Simulation summary

2H-CSi in P6_3mc, #186, started as wurtzite | DFT (r2SCAN) | E − E(P63mc, form 1): 4.15 meV atom⁻¹
15R-SZn in R3m, #160 | Stillinger-Weber (force field) | E − E(P63mc, form 1): 0.00 meV atom⁻¹
HgS in P6_3mc, #186, started as P63mc (form 2) | DFT (PBE) (remark: doubtful: it includes the strain energy of another functional's geometry) | E − E(P63mc, form 1): 0.36 meV atom⁻¹